Calculations on InGa3Al2P6 (space group P3m1) with HSE06 hybrid DFT yield a calculated band gap of 1.81 eV.

Calculations on Ir₄Sb₄TeSe₃ (space group R3) with DFT (PBEsol) yield a calculated band gap of 0.90 eV.